Calculated properties

We ran ωB97M-V/SMD//B3LYP-D4 on the rupture of the Al–O linkage of Al(OH)$_2$(H$_2$O)–OSi(OH)$_3$ (a molecular model of aluminum silicate) on reaction with H$_3$PO$_4$ in water (3 additional explicit waters, etchant concentration 1 mol/L, via initial coordination of the entering group to the metal) (remark: this method missed its lab check; includes the metal's uptake of water; the metal may hold too few waters; forms with a further bridge, which can be much lower, were left out) and found that its ΔE$_{elec}$ of the reactant complex vs. separated reactants is -99.5 kJ/mol, its electronic energy of the first transition state (Al-O bond formation) relative to the separated reactants is -72.6 kJ/mol, its relative electronic energy of IM1 with the bond uncleaved and a new non-water group on the metal center (separated reactants as zero) is -86.2 kJ/mol, its electronic energy ΔE of the second TS (transfer of 2 H) measured from the separated reactants is -75.2 kJ/mol, its E$_{el}$(INT2) − E$_{el}$(separated reactants) with the bond intact and a new non-H2O ligand on the metal is -130.8 kJ/mol and its third transition-state electronic energy for 2 hydrogen transfers, referenced to infinitely separated reactants is -81.0 kJ/mol. When an intermediate of the gas-phase ligand exchange Ti(N(CH3)2)4 + SiH2Cl2 → Ti(N(CH3)2)3Cl + SiH2ClN(CH3)2 (off-pathway species, S = 0, with both reactant-side and product-side bonds) is calculated with ωB97X-D3(BJ), the Ti–N separation for the bond that undergoes scission in the reaction is 2.11 Å, the Mayer bond order for the titanium–nitrogen bond that undergoes cleavage in the reaction is 0.52, the Si–Cl separation for the bond that undergoes scission in the reaction is 2.14 Å, the Mayer bond order for the silicon–chlorine bond that undergoes cleavage in the reaction is 0.87, the Ti–Cl distance (bond formed in the reaction) is 2.73 Å and the Mayer bond order of the Ti–Cl bond formed in the reaction is 0.36. We ran hybrid DFT (HSE06) on oxygen interstitial (O_i) in a-In-Ga-Zn-O with In:Ga:Zn = 2:3:1 (peroxide when q = 0, with d(O–In) = 2.10, 2.13 Å for one O, d(O–Ga) = 1.91 Å and d(O–In) = 2.33 Å for the other) (remark: a learned potential made the glass; not checked against measurements, and a related check on crystals missed; one site in one model) and found that its (2−/0) thermodynamic transition level above the valence band edge is 1.71 eV. We ran rev-vdW-DF2 on the reaction cyclo[CH(SiCl)CHCHCHCH]* → (Cp)* + SiCl* on Si-terminated PtSi(011) (axes b < a < c) and found that its stretched Si-C bond length in the TS geometry (bond breaking) is 3.33 Å, its imaginary frequency of the transition state (magnitude, rigid slab) is 66 1/cm, its Q$_{ads}$^TS (Bader, net) is -0.19 e and its E$_{ZPE}$(TS) − E$_{ZPE}$(IS) is -0.04 eV. When Ti(0001) with adsorbed F$_2$ and no other surface species or termination layer (coverage 0.84 per nm², reacted: split into 2 × F (on Ti), 1 F-F bond opened) is calculated with vdW-DF2, the shortest adsorbate–surface F–Ti distance is 2.12 Å. When the reaction N-H* + HfCp(NMe2)3 → N-Hf(C5H5)(NMe2)2* + HNMe2 (HfCp(NMe2)3 = (cyclopentadienyl)tris(dimethylamido)hafnium) at a full inhibitor layer of benzenethiol (bound by PhSH + NH2* → C6H5S* + NH3; 3.4 per nm²), less one molecule per cell, on amorphous Si$_3$N$_4$ with surface densities of 4.3 NH$_2$ and 4.3 NH per nm² (in-plane cell area 1.16 nm², pressure of the gas 10 Pa) is calculated with transition-state theory on rev-vdW-DF2//r²SCAN+rVV10 (remark: not checked against measurements; its edge-sharing tetrahedra may be unusually reactive; one patch of a glass that a learned potential made; the slab has a lower form; with estimated vibrations), the log10 of the net rate per site in s⁻¹ at 150 °C, ignoring competing reactions is -19.0, the log10 of the net rate per site in s⁻¹ at 250 °C, ignoring competing reactions is -16.4 and the log10 of the net rate per site in s⁻¹ at 350 °C, ignoring competing reactions is -14.7. When a Co-for-Si substitution in 4H-SiC (at a hexagonal (h) Si lattice site, total spin moment 0 μB in the +1 charge state and 1 μB in the 0 charge state) is calculated with DFT (r2SCAN), the generalised configuration coordinate offset ΔQ between the +1 and 0 charge states is 0.74 amu^½ Å and the largest shift in atomic position between the relaxed +1 and 0 charge states is 0.09 Å. We ran r²SCAN+rVV10 on Cl on Se's site in free-standing monolayer 2H-MoSe2 (remark: not checked against measurements) and found that its E$_f$(q = 0), Cl$_2$ gas and solid Se references is 0.68 eV. We ran r²SCAN+rVV10//rev-vdW-DF2 on SiClF$_2$* → SiClF* + F* on the Si-terminated Mo$_3$Si(110) surface (remark: the same calculation in rev-vdW-DF2 missed its lab check) and found that its transition-state energy relative to the adsorbed reactant is 0.75 eV. We ran optB88-vdW on rev-vdW-DF2 geometries on an ordered monolayer of the thiol C8H18S (R-SH → RS* + H*, R = octyl, H* on a surface anion) on bare m-WO$_3$(001) surface (molecular coverage 1.84 nm⁻², 1 per periodic cell) (remark: this kind of calculation missed its lab check; such changes were mostly too negative; protons moved, so the layer isn't quite the equation's product) and found that its work function change upon coating (vacuum level shift, no band bending) is -1.21 eV. We ran r²SCAN with a full core hole on an O atom (neighbours In at 2.07 Å (which has 5 O), In at 2.09 Å (5 O), Zn at 2.27 Å (5 O)) in a-In-Zn-O (cation ratio In:Zn = 1:1) (pristine, quenched model 3, 1 eV broadening, energies calibrated against the measured ZnO peak) (remark: such values missed their lab check; a learned potential made the glass) and found that its O K-edge onset energy (σ = 0.25 Mb) is 530.77 eV, its spectral centroid E$_c$ of the oxygen K-edge absorption in the range 528 to 548 eV is 538.14 eV, its 1st peak energy in O K-XANES (of 4 peaks) is 532.2 eV, its O K-edge NEXAFS peak energy (2nd peak out of 4) is 535.4 eV, its photon energy at the 3rd of 4 O K-edge absorption maxima is 539.3 eV and its location of the 4th of 4 maxima in the O K-edge absorption cross-section is 544.6 eV. When intact adsorbed SiHCl3 on bare alpha-Al$_2$O$_3$ (0001) (adsorption density 0.73 nm⁻²) is calculated with r²SCAN on r²SCAN+rVV10 geometries (remark: at best metastable, as a reacted form is lower; a bond of the surface opens), the adsorbate-induced vacuum level shift relative to the adsorbate-free surface is 0.32 eV. When BH* + * → B* + H* on Ir(211), with * a surface site is calculated with rev-vdW-DF2 (remark: the saddle is mainly another motion than the bond's breaking), the stretched B-H bond length in the TS geometry (bond breaking) is 1.26 Å, the imaginary frequency of the transition state (magnitude, rigid slab) is 531 1/cm, the Q$_{ads}$^TS (Bader, net) is 0.16 e and the E$_{ZPE}$(TS) − E$_{ZPE}$(IS) is -0.05 eV. When the homogeneous gas reaction SiHCl$_3$ + NH$_2$ → SiCl$_3$ + NH$_3$ (abstraction route) is calculated with ωB97X-D3(BJ), the N-H distance (new bond, second product) is 1.01 Å, the MBO of the newly formed N–H bond in product 2 is 1.00 and the Hirshfeld partial charge q(N) in the second product is -0.33 e. We ran PBEsol on HSE06 geometries on a N-for-O substitution complexed with interstitial H in monoclinic ZrO$_2$ (charge -1, spin 1/2, on the O site with 3 Zr at a mean 2.09 Å, about C1 symmetry, nucleus: Zr with 6 O at 2.13 to 2.28 Å, 1 N at 2.17 Å and 1 H at 2.41 Å, with the most spin) (remark: this charge is never the stable one) and found that its ∫(ρ↑ − ρ↓) dV over the atom's Voronoi cell is 0.215 electrons. When a Ga atom (bonded to 4 O; 3.64 Å from the defect) at an O vacancy (charge 0; the missing O was bonded to 1 In and 3 Ga; nearest metals Ga at 1.8 Å, Ga at 2.3 Å, Ga at 2.3 Å, In at 2.4 Å and Ga at 3.6 Å) in glassy InGaZnO$_4$ is calculated with DFT (r2SCAN) (remark: such values missed their lab check; a learned potential made the glass; it may ionize in a larger cell), the ⁷¹Ga quadrupolar coupling constant C_Q is 19.8 MHz and the quadrupolar asymmetry is 0.46. We ran ωB97M-V//r²SCAN+rVV10 on the ligand transfer F* + SiCl2(CH3)2 → Cl* + SiFCl(CH3)2, which hands Cl to a top Si atom (originally bonded to 3 O and 1 F) on F-covered amorphous SiO$_2$ (4.1 F atoms/nm²) (in-plane supercell area: 1.45 nm2) (remark: not checked against measurements; one patch of a glass that a learned potential made) and found that its energy of adsorption before the reaction step (negative if bound) is -0.59 eV, its energy of the separated products relative to the separated reactants is 0.09 eV, its final-state energy before desorption, relative to the separated reactants is -0.21 eV and its desorption energy of the volatile product is 0.30 eV. We ran DD-PBE0 on HSE06 geometries on an Al-for-Ti substitution in tetragonal SrTiO$_3$ (charge +1, spin 1, about C1 symmetry, nucleus: O with 1 Al at 1.87 Å, 1 Ti at 2.04 Å and 4 Sr at 2.76 to 2.81 Å, 2.58 Å from the atom with the most spin) (remark: some of the distortion may be the host's own) and found that its ¹⁷O Fermi contact term is -13.2 MHz, its ¹⁷O axial hyperfine parameter b with A∥ = a + 2b is 10.2 MHz, its eQV_zz/h at the ¹⁷O nucleus is -1.58 MHz and its ∫(ρ↑ − ρ↓) dV over the atom's Voronoi cell is 0.244 electrons. When the reaction Al(CH3CH(CH2)CH3)3Br* → Al(CH3CH(CH2)CH3)3* + Br* on Al/Sc-terminated Al3Sc(111) is calculated with RPBE//rev-vdW-DF2 (remark: only an estimate, as no saddle converged), the transition-state energy relative to the adsorbed reactant is 0.04 eV. We ran RPBE//rev-vdW-DF2 on TiCl$_4$ adsorbed on the Si-terminated TiSi(210) surface (b < c < a) (remark: the same calculation in rev-vdW-DF2 missed its lab check on binding energies) and found that its harmonic Gibbs free energy of adsorption at 10 Pa and 200 °C is 0.56 eV, its harmonic Gibbs free energy of adsorption at 10 Pa and 300 °C is 0.83 eV and its harmonic Gibbs free energy of adsorption at 10 Pa and 400 °C is 1.10 eV. We ran RPBE at r²SCAN's lattice on interstitial Si in diamond cubic Si (Fd-3m) (charge 0, Cs but nearly C2v symmetry) (remark: the structure may be metastable in r2SCAN) and found that its ⟨d(Si–Si)⟩ over 2 Si neighbors of the defect Si (64-site cell, single k-point) is 2.378 Å. When interstitial Fe in InSb is calculated with hybrid DFT (HSE06) (remark: a lower state may be missing; a charge may not be stable; a further charge may be stable; this method missed its lab check), the maximum stable charge state, q$_{max}$ is 2 e. We ran r²SCAN+rVV10 on an isolated slab with 8 metal-atom layers built from bulk P42/nmc Hf$_{0.5}$Zr$_{0.5}$O$_2$ in the (112) orientation (indexed with a = 3.6 Å, b = 3.6 Å, c = 5.2 Å, alternating Hf/Zr layers, coverage of 2 H$_2$O per 37 Å² surface cell on each side) (remark: not checked against measurements; it may have no barrier to the lower form; only metastable) and found that its distance between cation planes 1 and 2, counting inward from the surface (average of top and bottom faces) is 1.654 Å, its distance between cation planes 2 and 3, counting inward from the surface (average of top and bottom faces) is 1.875 Å, its distance between cation planes 3 and 4, counting inward from the surface (average of top and bottom faces) is 1.829 Å and its distance between cation planes 4 and 5, counting inward from the surface (average of top and bottom faces) is 1.757 Å. When a Ga dangling bond (backed by three N) with added OH near the interface of SiO2 on the polar faces of GaN (0.7 Å into the GaN from interface 1, the Ga face, (0001), of GaN against SiO2) is calculated with TASK (remark: one site in one model; a metastable level in HSE06; a lower structure may be missing; the passivant also bonds to other atoms; the defect moves or rebonds away from this site; the same calculation in HSE06 missed its lab check), the (+1/0) charge transition level above the VBM of GaN is 0.83 eV.